DFT results

crystal  system  functional  remark  result
low-density a-InGaZnO4 model with ρ = 5.24 g·cm⁻³  Zn atom (neighbours O at 1.97, 1.98, 2.04 and 2.11 Å; H at 1.69 Å; nearest metal Zn at 2.93 Å; 1.69 Å from the defect) at interstitial H (charge 0; as H on metal; nearest metals Zn at 1.7 Å, In at 2.2 Å, Zn at 2.5 Å, Ga at 2.8 Å and In at 3.1 Å)  LAK on r2SCAN geometries  a learned potential made the glass; the structure isn't a minimum in HSE06; this form is never the stable one in HSE06  net s spin on the atom (in its PAW sphere) -0.014 electrons; net p spin on the atom (in its PAW sphere) -0.007 electrons; net d spin on the atom (in its PAW sphere) 0.104 electrons
a-In–Ga–Zn–O with cation ratio In:Ga:Zn = 1:3:6  Zn atom (neighbours O at 1.93, 1.98, 2.01 and 2.33 Å; nearest metal Zn at 2.73 Å; 3.74 Å from the defect) at an O vacancy (charge +1; the missing O was bonded to 2 Ga and 1 Zn; nearest metals Ga at 1.7 Å, Zn at 2.6 Å, Zn at 3.1 Å, Ga at 3.2 Å and Zn at 3.5 Å)  HSE06 on r2SCAN geometries  a learned potential made the glass; this form is never the stable one in HSE06  net s spin on the atom (in its PAW sphere) 0.003 electrons; net p spin on the atom (in its PAW sphere) 0.000 electrons; net d spin on the atom (in its PAW sphere) 0.000 electrons
a-In–Ga–Zn–O with cation ratio In:Ga:Zn = 1:2:1  O atom (neighbours Ga at 1.83 Å (which has 5 O), In at 2.08 Å (5 O), In at 2.35 Å (5 O); 3.04 Å from the defect) at an O vacancy (charge +1; the missing O was bonded to 1 In and 2 Ga; nearest metals In at 1.7 Å, Ga at 2.0 Å, Ga at 2.0 Å, Ga at 3.6 Å and Ga at 3.8 Å)  HSE06 on r2SCAN geometries  a learned potential made the glass; this form is never the stable one in HSE06  net s spin on the atom (in its PAW sphere) 0.007 electrons; net p spin on the atom (in its PAW sphere) 0.037 electrons
amorphous oxide of Ga and Zn in the atomic ratio 1:5  Zn atom (neighbours O at 1.93, 1.95, 1.96 and 2.00 Å; nearest metal Ga at 2.96 Å; 2.84 Å from the defect) at an O vacancy (charge +1; the missing O was bonded to 1 Ga and 2 Zn; nearest metals Ga at 1.8 Å, Zn at 1.9 Å, Zn at 2.6 Å, Zn at 2.8 Å and Zn at 2.9 Å)  HSE06 on r2SCAN geometries  a learned potential made the glass; this form is never the stable one in HSE06  net s spin on the atom (in its PAW sphere) -0.002 electrons; net p spin on the atom (in its PAW sphere) -0.002 electrons; net d spin on the atom (in its PAW sphere) 0.002 electrons
Ga2O3 in the amorphous state  Ga atom (neighbours O at 1.81, 1.84, 1.85 and 1.87 Å; nearest metal Ga at 2.76 Å; 4.87 Å from the defect) at an O vacancy (charge +1; the missing O was bonded to 2 Ga; nearest metals Ga at 1.9 Å, Ga at 2.9 Å, Ga at 3.1 Å, Ga at 3.4 Å and Ga at 3.5 Å)  HSE06 on r2SCAN geometries  a learned potential made the glass; this form is never the stable one in HSE06  net s spin on the atom (in its PAW sphere) 0.001 electrons; net p spin on the atom (in its PAW sphere) 0.001 electrons; net d spin on the atom (in its PAW sphere) 0.001 electrons
a-In–Ga–Zn–O with cation ratio In:Ga:Zn = 1:4:1  O atom (neighbours In at 2.01 Å (which has 5 O), In at 2.05 Å (5 O), In at 2.25 Å (5 O); 2.59 Å from the defect) at an O vacancy (charge +1; the missing O was bonded to 3 In and 1 Ga; nearest metals Ga at 1.9 Å, In at 2.3 Å, In at 2.6 Å, In at 2.6 Å and Ga at 3.2 Å)  HSE06 on r2SCAN geometries  a learned potential made the glass; this form is never the stable one in HSE06  net s spin on the atom (in its PAW sphere) 0.005 electrons; net p spin on the atom (in its PAW sphere) 0.054 electrons
a-In–Ga–Zn–O with cation ratio In:Ga:Zn = 2:1:3  In atom (neighbours O at 2.11, 2.12, 2.15, 2.21, 2.25 and 2.39 Å; nearest metal Zn at 2.93 Å; 5.15 Å from the defect) at an O vacancy (charge +1; the missing O was bonded to 1 In, 1 Ga and 2 Zn; nearest metals Ga at 1.8 Å, Zn at 2.2 Å, Zn at 2.3 Å, In at 2.5 Å and Zn at 3.5 Å)  LAK on r2SCAN geometries  a learned potential made the glass; this form is never the stable one in HSE06  net s spin on the atom (in its PAW sphere) 0.001 electrons; net p spin on the atom (in its PAW sphere) 0.001 electrons; net d spin on the atom (in its PAW sphere) 0.001 electrons
amorphous oxide of Ga and Zn in the atomic ratio 5:1  Ga atom (neighbours O at 1.83, 1.93 and 2.05 Å; nearest metal Ga at 3.18 Å; 1.82 Å from the defect) with the most spin in its sphere at an O vacancy (charge +1; the missing O was bonded to 3 Ga; nearest metals Ga at 1.8 Å, Ga at 2.1 Å, Ga at 2.6 Å, Ga at 3.1 Å and Ga at 3.1 Å)  HSE06 on r2SCAN geometries  a learned potential made the glass; this form is never the stable one in HSE06  net s spin on the atom (in its PAW sphere) 0.224 electrons; net p spin on the atom (in its PAW sphere) 0.119 electrons; net d spin on the atom (in its PAW sphere) 0.005 electrons